Simulation summary

compound & system & theory & remark & result \\
\hline
Ru(112̄0) contact to single-layer phosphorene & - & r2SCAN+rVV10 with HSE06 band edges & the sheet didn't stay whole; this method failed a lab check: a barrier's change between two contacts, against spectra & n-type SBH 0.60 eV; p-type SBH 0.918 eV \\
N substituting for Ge or Si at the NiSi₀.₅Ge₀.₅(010)/Si₀.₅Ge₀.₅(001) interface & at a coverage of 1.62 × 10¹⁴ atoms cm⁻² & r²SCAN & another sort of site lies lower; a lone dopant may differ; an idealized interface; this method failed its lab check & energy of the interstitial configuration in the interior of the Si₀.₅Ge₀.₅ layer, measured from the primary interface site 0.99 eV; energy for Ge-site substitution in the Si₀.₅Ge₀.₅ interior with respect to the main interfacial site 1.71 eV; E(Ge site, 7th Si₀.₅Ge₀.₅ atomic layer) − E(main interface site) 1.69 eV; energy relative to the main interface site (Ge site, third atomic layer of Si₀.₅Ge₀.₅) 1.20 eV; E(Ge site, 1st atomic layer of Si₀.₅Ge₀.₅) − E(main interface site) 0.00 eV; interstitial site energy at the interface, referenced to the main interface site -0.29 eV \\
P6₃/mmc InGaO₃(0001) with a Pnma LaYO₃(110) overlayer & - & r2SCAN+rVV10 & - & work of separation W_sep 3.02 J m⁻²; minimum interfacial distance 1.82 Å; interface dipole barrier -2.16 eV \\
ScAu/4H-SiC(0001) & - & r²SCAN & - & interfacial energy per unit area (γ_int) 1.59 J m⁻² \\
Im3̄m Fe(111)/P6₃/mmc GaS(0001) & - & r2SCAN+rVV10 with HSE06 band edges & this method failed a lab check: a barrier's change between two metals on one substrate & n-type SBH 0.51 eV; p-type SBH 1.77 eV \\
Ca(001) on Al-ended Ti2AlN(0001) (211 MAX structure) & - & r2SCAN+rVV10 & - & work of separation W_sep 1.47 J m⁻²; adhesion energy Wad (capped at twice the metal's surface energy) 1.10 J m⁻²; contact angle 0 °; equilibrium interfacial distance d0 2.49 Å \\
Fm3̄m YH₂(110)/Fm3̄m RbF(100) & - & r2SCAN+rVV10 with HSE06 band edges & this method failed a lab check: a barrier's change between two metals on one substrate & n-type SBH 0.26 eV; p-type SBH 7.48 eV \\
LaZn₄/SiGe(100) & - & r²SCAN & - & interfacial energy per unit area (γ_int) 0.32 J m⁻² \\